Computed values

## Rh$_{4}$Ta$_{3}$Hf (Cm, #8), (001) plane strained biaxially by +1.6%
HSE results
N(E) within ~0.2 eV of E$_{F}$: 0.528 states/eV per atom

## Al$_{3}$CuZr$_{3}$Ge$_{2}$ (P$\bar{6}$2m, #189)
GGA-PBEsol results
Hill-averaged shear modulus G$_{H}$: 74.31 GPa
Hill-averaged Young's modulus: 187.2 GPa
elastic tensor component C$_{11}$: 210.7 GPa
elastic tensor component C$_{12}$: 96.24 GPa
elastic tensor component C$_{13}$: 85.16 GPa
elastic tensor component C$_{33}$: 215.3 GPa